First-principles data

Ta₄Cr₃ (space group Cmmm, no. 65) | HSE06 | DOS near EF (about ±0.4 eV): 0.546 states/eV per atom
Ca2PdIn (space group P4/mmm) | PBEsol | DOS near EF (about ±0.4 eV): 0.533 states/eV per atom
fcc elemental silver | WC | DOS near EF (about ±0.2 eV): 0.269 states/eV per atom | mean Fermi speed: 14.02 10⁵ m/s
Ti4CuSi4 (space group C2/m), (010) surface, 5.4 Å film | SG4 (remark: doubtful: it includes the strain energy of another functional's geometry) | surface formation energy: 2.7 J/m2
niobium tetrafluoride (space group I4/mmm, no. 139), 2D form, 3 layers | r²SCAN+D3(BJ) (remark: doubtful: the average over energy may be far from the value at the Fermi level itself, and can even change the other way) | DOS near EF (about ±0.2 eV): 0.368 states/eV per atom
Mg₂Cd₃ZnSe₆ (space group Cm, no. 8), neutral native magnesium interstitial (Mgᵢ), 36-atom cell, from the pure elements | HSE06 (remark: doubtful: it includes the strain energy of another functional's geometry) | formation energy: 1.1 eV
Ac₄O₄Br₃Cl (space group I4mm, no. 107) | HLE17 (remark: doubtful) | harmonic average of the effective mass of holes over crystal directions: 1.085 mₑ
ZrPdIn₂, (001) thin film, about 10 Å thick (on the ordered crystal's own axes) | HSE06 | workfunction: 4.1 eV
C49 hafnium digermanide, (110) slab, 3.7 Å film | HSE06 (remark: doubtful: it includes the strain energy of another functional's geometry) | surface formation energy: 1.7 J/m2
SrCaAuSi₃ (space group Fmmm, no. 69), neutral calcium on the strontium site (Ca_Sr), 24-atom cell | r2SCAN | mean radial displacement of the defect's first coordination shell (positive outward): -0.028 Å | maximum change in position of a host atom: 0.040 Å
Zr₄Ta₂C₅ (space group C2/m, no. 12) | MACE-MPA-0 (machine-learned potential) | B0: 231 GPa
Nb4RuRhAl6 (space group P-3m1) | PBEsol (remark: doubtful: the average over energy may be far from the value at the Fermi level itself, and can even change the other way) | DOS near EF (about ±0.4 eV): 0.602 states/eV per atom